Formula  Space group  Theory  Result
Ag2ZnSiS2TeSe  Cm  PBEsol  VRH shear modulus G 18.43 GPa; modulus of elasticity (Hill average) 50.09 GPa; maximum phonon frequency at Γ (simulation cell) 442.9 1/cm; mixing energy relative to Ag2ZnSiS2Se2 and Ag2ZnSiS2Te2 in the Fmm2 structure -2.090 meV per atom; Poisson's ratio (Hill) 0.359; polycrystalline P-wave velocity 3.996 km/s
Li2ScYSe4  P2/m  PET-MAD-S 1.6 (machine-learned potential)  VRH shear modulus G 29.12 GPa; modulus of elasticity (Hill average) 71.34 GPa; Poisson's ratio (Hill) 0.225; polycrystalline P-wave velocity 4.316 km/s; transverse acoustic velocity v_T in polycrystalline form 2.571 km/s; θ_D from elastic constants 303.1 K
Ca3YSc2Pt6  C2  SevenNet-l3i5 (machine-learned potential)  VRH shear modulus G 24.64 GPa; modulus of elasticity (Hill average) 67.94 GPa; maximum phonon frequency at Γ (simulation cell) 215.5 1/cm; mixing energy relative to CaYPt2 and CaScPt2 in the Amm2 structure -1.663 meV per atom; Poisson's ratio (Hill) 0.379; polycrystalline P-wave velocity 3.657 km/s
Na3Ag3Sb2  R-3m  PET-OMat-S+D3(BJ) (machine-learned potential)  VRH shear modulus G 12.25 GPa; modulus of elasticity (Hill average) 32.63 GPa; C11 59.74 GPa; C12 24.84 GPa; C13 18.65 GPa; C33 50.18 GPa
LiAgPb2Cl6  R3  MACE-MPA-0 (machine-learned potential)  VRH shear modulus G 5.50 GPa; modulus of elasticity (Hill average) 15.25 GPa; C11 32.37 GPa; C12 22.81 GPa; C13 16.83 GPa; C33 27.27 GPa
Te2P2Se  R-3m  PBEsol+D3  VRH shear modulus G 33.75 GPa; modulus of elasticity (Hill average) 83.19 GPa; C11 129.7 GPa; C12 28.61 GPa; C13 29.36 GPa
ordered HgAs1.25P0.75  P1  PBEsol  VRH shear modulus G 24.90 GPa; modulus of elasticity (Hill average) 64.92 GPa; maximum phonon frequency at Γ (simulation cell) 361.8 1/cm; mixing energy relative to HgP2 and HgAs2 in the Pna21 structure 24.07 meV per atom; Poisson's ratio (Hill) 0.303; polycrystalline P-wave velocity 3.571 km/s
FrBiBr6  R-3  PET-MAD-S 1.6 (machine-learned potential)  VRH shear modulus G 5.61 GPa; modulus of elasticity (Hill average) 15.06 GPa; C11 23.44 GPa; C12 10.43 GPa; C13 11.75 GPa; C33 30.10 GPa